TiNbAl6 (P4/mmm), Zn substituting for Al (next to 8 Al and 4 Nb), 1 in 24 by PBEsol -> density of electronic states g(E) within roughly 0.4 eV on either side of the Fermi level 0.358 states/eV per atom
MoPt2Si3 (Pmc21) by PBE -> density of electronic states g(E) within roughly 0.4 eV on either side of the Fermi level 0.215 states/eV per atom
Hf2P3I3 (Pm), Se substituting for I (next to 4 Hf), 16.7% Se by PBE+D3(BJ) -> density of electronic states g(E) within roughly 0.4 eV on either side of the Fermi level 0.230 states/eV per atom
Ti4NbN5 (R-3m, No. 166) by revPBE -> density of electronic states g(E) within roughly 0.4 eV on either side of the Fermi level 0.444 states/eV per atom
AgAl3 (C2/m, No. 12), aluminum-site germanium (next to 4 Ag and 8 Al), on 1 of 27 sublattice sites by PBE -> density of electronic states g(E) within roughly 0.4 eV on either side of the Fermi level 0.358 states/eV per atom
HfZrGe2Si2 (F222) by r2SCAN -> density of electronic states g(E) within roughly 0.4 eV on either side of the Fermi level 0.297 states/eV per atom
LuAu2In (Fm-3m), Pd substituting for Au, 1 in 16 by r2SCAN -> density of electronic states g(E) within roughly 0.4 eV on either side of the Fermi level 0.361 states/eV per atom
potarite (PdHg), mercury-site cadmium, on 1 of 16 sublattice sites by PBE -> density of electronic states g(E) within roughly 0.4 eV on either side of the Fermi level 0.293 states/eV per atom
MnCoSb4 (P2/m) by PBE -> density of electronic states g(E) within roughly 0.4 eV on either side of the Fermi level 0.532 states/eV per atom, DOS spin polarization near E_F -34.02 %, largest local magnetic moment (spin contribution) 2.390 μB
TiMo3C4 (P-6m2, No. 187) by PBEsol -> density of electronic states g(E) within roughly 0.4 eV on either side of the Fermi level 0.601 states/eV per atom, DOS spin polarization near E_F 7.74 %, largest local magnetic moment (spin contribution) 0.311 μB
PbGeSi (C2, No. 5) by vdW-DF-C09 -> density of electronic states g(E) within roughly 0.4 eV on either side of the Fermi level 0.299 states/eV per atom
Mo7RuN8 (P-3m1, No. 164), molybdenum-site niobium (site 3 of 4), with 14.3% niobium by PBE -> density of electronic states g(E) within roughly 0.4 eV on either side of the Fermi level 0.471 states/eV per atom